First-principles data

AlGe2AsO8(130) (space group Immm); r2SCAN; surface energy σ: 1.36 J/m^2
normal spinel Mg2SnO4(310) (space group Fd-3m); r2SCAN; surface energy σ: 1.85 J/m^2
MnCo3 (space group I4/mmm); r2SCAN; formation enthalpy: -0.11 eV atom⁻¹
Al3Ti8O16 (space group P-4m2); r2SCAN; net magnetization: 0.11 Bohr magnetons per atom
InTaO3 (space group P4mm), nonmagnetic calculation; r2SCANh; volume: 15.7 A^3/atom
Bi2Sb(071) (space group Imma); r2SCAN+rVV10; surface energy σ: 0.41 J/m^2
ZnBe4Te5 (space group I-4), temperature: 300, grain: 20; r2SCAN; κL along c at 300 K (r2SCAN-BTE): 22.32 W m-1 K-1
SrB2O4 (space group P21/c); r2SCAN; formation enthalpy: -2.91 eV atom⁻¹
ZrMoTeSeS2 (space group P-3m1), temperature: 300, bands: hse06; derived from Boltzmann transport at a constant relaxation time (r2SCAN's bands fitted to HSE06's, with spin-orbit coupling), and from Boltzmann transport with scattering in proportion to the density of states (r2SCAN's bands fitted to HSE06's, with spin-orbit coupling); intrinsic (undoped) Seebeck coefficient S at 300 K (consensus of both models): -12 uV/K
GaAlGeSiAs2 (space group P3m1), temperature: 300; r2SCAN; κL along c at 300 K (r2SCAN-BTE): 37.49 W m-1 K-1
Y2Te3S2(010) (space group Cmcm); r2SCAN; surface energy σ: 0.05 J/m^2
PbHfSe3 (space group Pnma), temperature: 600, bands: hse06, carriers: electrons, doping: 19; r2SCAN's bands fitted to HSE06's (with spin-orbit coupling); band-gap energy of the bands employed, from HSE06 with spin-orbit coupling (SOC): 1.46 eV
defect chalcopyrite HgIn2Te4; evGW0 from r2SCAN; lowest direct quasiparticle bandgap at the evGW₀ level: 1.52 eV [measured: band gap 0.86 eV (defect chalcopyrite (uncertain), 298 K)]
Cs4BiSb3 (space group P-1); r2SCAN; net magnetization: 0.00 Bohr magnetons per atom
Be2Si8C9 (space group P3m1); r2SCAN; rigidity modulus: 179 GPa; Young's modulus: 421 GPa
Mo3Si4O8S6 (space group P-62m); r2SCAN+rVV10; formation enthalpy: -2.13 eV atom⁻¹